HSE06+D3(BJ) predicts that the (11-20) surface of GaAlPSb (space group P3m1) (4.1 Å film) has an electron affinity of 3.62 eV. HSE06@PBE predicts that the (0001) face of rhombohedral GaAlO3 (space group #148) (d_slab = 4.4 Å) has an electron affinity of 2.64 eV. PBE+D3(BJ) predicts that an atomically thin sheet of monoclinic ScSb3SeTe5 (space group #8) (1 ML) (remark: doubtful) has an electron affinity of 4.03 eV. optB88-vdW gives the (10-10) surface of 2H-SiC (space group P63mc) (8.0 Å film, hydrogen-capped) an electron affinity of 1.83 eV. PBE0@PBE gives the (010) surface of InGaAlAs3 (space group Imm2) (6.2 Å film) an electron affinity of 4.18 eV. HSE06@PBE gives a sheet of As2Sb2SeTe2S3 (remark: doubtful) an electron affinity of 4.93 eV. RPBE gives the (010) surface of Ga2Te3 (space group Cc) (14.2 Å film) an electron affinity of 4.04 eV. r²SCAN predicts that a (0001) film of Ba3GaN3 (about 8 Å thick (on the ordered crystal's own axes), with Sc for the outermost Ga) has an electron affinity of 1.80 eV. PBE+D3 predicts that a sheet of GaTe has an electron affinity of 3.87 eV. r²SCAN predicts that the (0001) face of trigonal Te (space group #154) (d_slab = 11.9 Å) has an electron affinity of 5.00 eV. When Te (P3121) is measured, the electron affinity is 4.6 eV. r²SCAN gives neutral antisite bismuth on the antimony sublattice (Bi_Sb) in a sheet of Bi4Sb2Te9 (30 atoms per supercell) an electron affinity of 4.32 eV. HSE06+D3(BJ) gives a sheet of BiSbTe3 (space group R3m) (3 layers) (remark: doubtful) an electron affinity of 4.47 eV. vdW-DF-C09 gives an atomically thin sheet of trigonal InGaSe2 (space group #156) (layer count 3) (remark: doubtful) an electron affinity of 4.55 eV. r2SCAN+D4 gives an atomically thin sheet of AlIn5TeSe3S2 an electron affinity of 4.12 eV. PBE gives the (010) surface of GeSi2N4 (space group P21/m) (4.4 Å film) an electron affinity of 5.24 eV. HSE06@PBE gives the (110) face of cubic K2SiF6 (space group #225) (d_slab = 8.6 Å) an electron affinity of 1.21 eV.